Formula, Space group, Theory, Result
Ca₂Ru₃B₅ (calcium ruthenium boride), "C2, monoclinic", r2SCAN, "electrons per atom (filled shells, Ru 4d) 7.3; band centre from the Fermi level (filled shells, Ru 4d) -3.29 eV; electrons per atom (filled shells, B 2p) 2.5; band centre from the Fermi level (filled shells, B 2p) -4.12 eV"
La2Pt4GeSb3, P-4m2, r2SCAN, "electrons per atom (filled shells, Sb 5p) 3.3; band centre from the Fermi level (filled shells, Sb 5p) -4.20 eV"